First-principles data

compound	symmetry	functional	result
tetragonal Ce2WC2	P42/mnm	DFT-r2SCAN	cell volume per atom 16.8 Å^3/atom
rhombohedral Y2GeTe	R-3m	r2SCAN+rVV10	EF-referenced center of mass of the occupied Te 5s partial DOS -11.76 eV; electron occupation of the 5p subshell per tellurium atom 4.6; EF-referenced center of mass of the occupied Te 5p partial DOS -3.40 eV